Simulation summary

- Li4AlAsO6 (C2): r2SCAN energy spacing of the two uppermost valence bands 0.17 eV
- Sr$_3$BaO$_4$ (Cmmm, no. 65): r2SCAN energy spacing of the two uppermost valence bands 0.00 eV